First-principles data

The (010) surface of InGa2P3 in Cc was studied in r2SCAN+rVV10, where its electron affinity at the semilocal level equals 3.61 eV and its ionisation energy I at the semilocal level equals 5.40 eV.

Within r2SCAN+rVV10, a (10-14)-oriented surface of smithsonite (zinc(II) carbonate) in R-3c, #167 is found to have an electron affinity at the semilocal level of 2.93 eV and an ionisation energy I at the semilocal level of 7.33 eV.